Ru2P3N (Pm)
functional: r2SCAN
density of states within about 0.4 eV of the Fermi level: 0.162 states/eV per atom
energy of mixing from RuN2 and RuP2 in the Pnnm structure: 131.0 meV/atom

TiCo (Cmcm), (001) surface, 4.0 Å film
functional: HSE12
density of states within about 0.2 eV of the Fermi level: 0.442 states/eV per atom

monoclinic ordered In0.6Al0.4Sb (Cm), neutral In(Al) defect (site 1 of 2), 30-atom cell, μi = μi(pure element)
functional: r2SCAN
formation energy: 0.0 eV

rhombohedral Al2InGa3PAs5 (R3)
functional: LDA
mean electron effective mass: 0.05 m_e